DFT results

formula  space group  system  functional  result  experiment
H2NiSeO5  C2/c, no. 15  -  DFT-PBE  formation energy from the elements -0.77 eV per atom  -
A-type Pr2O3  P-3m1, no. 164  +2% (10-10) biaxial strain  LDA (VWN)  theoretical E_g 0.00 eV  unstrained Pr2O3 (hexagonal, P-3m1): band gap = 3.8 eV